orthorhombic Tb2CuGe6 in Amm2 | DFT-r2SCAN (remark: 4f levels left out) | computed band gap: 0.0 eV
monoclinic Li3Pa2PuTe6 in C2/m | DFT-HSE06 | computed band gap: 0.0 eV
triclinic RuBrF4 in P1 | DFT-HSE06 | computed band gap: 0.4 eV
tetragonal La4GeSe3 in I4/mmm | DFT-HSE06 | computed band gap: 0.0 eV
monoclinic La2LuRhO6 in P21/c | DFT-HSE06 | computed band gap: 3.7 eV
orthorhombic CsBaErO3 in Cmcm | DFT-HSE06 (remark: 4f levels left out) | computed band gap: 4.4 eV
monoclinic Ca3Ce2ZrN6 in C2/m | DFT-r2SCAN | computed band gap: 1.6 eV
monoclinic NbNi2Te2Se in P21/m | DFT-HSE06 | computed band gap: 0.0 eV
triclinic C2H5KN3O3PS2 in P-1 | r2SCAN+rVV10 | computed band gap: 3.9 eV
tetragonal La2Ir4SnSi3 in P-4m2 | DFT-r2SCAN | computed band gap: 0.0 eV
ZnScInSe3 in Cmcm | DFT-HSE06 | computed band gap: 1.8 eV
monoclinic Cs3PmU2S6 in C2/m | DFT-HSE06 (remark: 4f levels left out) | computed band gap: 0.3 eV
trigonal Y3As2S in P-3m1 | DFT-r2SCAN | computed band gap: 0.0 eV
tetragonal CsTi2OTe2 in P4/mmm | DFT-HSE06 | computed band gap: 0.0 eV
Nb3Fe8Cu in R3m | DFT-HSE06 | computed band gap: 0.0 eV
rhombohedral Rb4MnBr6 in R-3c | DFT-HSE06 | computed band gap: 4.7 eV
KBaBi in P63/mmc | DFT-HSE06 | computed band gap: 0.4 eV
LaYAsTe in R3m | r2SCAN+rVV10 | computed band gap: 0.0 eV
Sc4SnC2Sb in P-6m2 | DFT-r2SCAN | computed band gap: 0.0 eV
monoclinic BaPd2BiAs in P21/m | DFT-HSE06 | computed band gap: 0.0 eV
monoclinic C8H7NO3 in Pc | DFT-HSE06 | computed band gap: 4.0 eV
tetragonal Rb2BaPu2O7 in I4/mmm | DFT-r2SCAN | computed band gap: 0.9 eV
rhombohedral Eu3Si2S8 in R-3c | DFT-HSE06 | computed band gap: 0.0 eV
monoclinic RbZnPS4 in P21/m | DFT-HSE06 | computed band gap: 3.2 eV